Task: estimate the r²SCAN result for triclinic F8 K1 Li2 Si1 (P-1).
Answer: electron effective mass 10.00 m_e

Task: estimate the r²SCAN result for Y2HfO5 (Cmcm).
Answer: electron effective mass 0.54 m_e

Task: estimate the r²SCAN result for monoclinic K2 Li1 Nb1 O4 (P2_1/c).
Answer: electron effective mass 0.61 m_e

Task: estimate the r²SCAN result for triclinic Nb2 O11 Sr6 (P1).
Answer: electron effective mass 2.10 m_e

Q: What does r²SCAN give for trigonal Ba3 O9 Th1 Zr2 (P-3m1)?
A: The electron effective mass is 0.70 m_e.

Task: estimate the r²SCAN+rVV10 result for tetragonal Al1 Br5 Cs2 Hg1 (I4mm).
Answer: electron effective mass 1.10 m_e

Task: estimate the r²SCAN result for monoclinic Br2 K2 N4 O8 Pt1 (P2_1/c).
Answer: electron effective mass 5.00 m_e

Task: estimate the r²SCAN result for monoclinic As4 Mg1 (P2_1/c).
Answer: electron effective mass 0.36 m_e

Task: estimate the r²SCAN+rVV10 result for rhombohedral Cl1 Cs1 H1 Rb1 (R3m).
Answer: electron effective mass 0.54 m_e

Q: What does r²SCAN give for orthorhombic B2 Ba1 S6 (Cmce)?
A: The electron effective mass is 1.50 m_e.

Task: estimate the r²SCAN+rVV10 result for orthorhombic Ag2 Br2 Cl2 Pd1 (Cmce).
Answer: electron effective mass 2.60 m_e

Q: What does r²SCAN give for monoclinic Cu1 O9 P3 (Cc)?
A: The electron effective mass is 8.60 m_e.

Task: estimate the r²SCAN+rVV10 result for C13H12AgN3O3 (P-1).
Answer: electron effective mass 5.40 m_e

Task: estimate the r²SCAN+rVV10 result for FeIn2TeSe3 (P1).
Answer: electron effective mass 2.20 m_e

Task: estimate the r²SCAN+U result for orthorhombic Cl5 Rb2 U1 (Pnma).
Answer: electron effective mass 35.00 m_e

Task: estimate the r²SCAN result for orthorhombic As1 H2 Rb1 Zn2 (Cmcm).
Answer: electron effective mass 0.51 m_e

Task: estimate the r²SCAN result for hexagonal F3 Y1 (P6_3/m).
Answer: electron effective mass 2.10 m_e

Q: What does r²SCAN give for hexagonal Ba1 O3 Ti1 (P6_3/mmc)?
A: The electron effective mass is 0.81 m_e.
Experiment gives Ba1 O3 Ti1 (P4mm) an electron mass of 6.5 m_e.

Task: estimate the r²SCAN result for Sc3Cu3Sb4 (I-43d).
Answer: electron effective mass 0.38 m_e

Task: estimate the r²SCAN result for orthorhombic S3 Y1 Yb1 (Cmcm).
Answer: electron effective mass 6.10 m_e

Task: estimate the r²SCAN+rVV10 result for tetragonal La1 P1 S4 (I4_1/acd).
Answer: electron effective mass 3.50 m_e

Q: What does r²SCAN+rVV10 give for orthorhombic Ag1 Br5 K2 Zn1 (Cmc2_1)?
A: The electron effective mass is 0.39 m_e.

Task: estimate the r²SCAN+rVV10 result for LiC3O3N3H3Cl (R3m).
Answer: electron effective mass 3.80 m_e

Task: estimate the r²SCAN result for rhombohedral Al1 Ba2 O6 Ru1 (R-3m).
Answer: electron effective mass 2.90 m_e